When InGa₃Al₂As₆ (space group No. 8) is calculated with PET-MAD-S 1.6 (machine-learned potential), the V/N is 24 Å^3/atom.

When InGa₂AlP₄ (space group No. 160) is calculated with GFN1-xTB (tight binding), the V/N is 23 Å^3/atom.

We ran r²SCAN on Ti₂HgN₂ (space group No. 99) and found that its V/N is 17 Å^3/atom.

When BaPbHf₂O₆ (space group No. 25) (+2.4% uniaxial strain parallel to [001]) is calculated with PBE, the V/N is 15 Å^3/atom.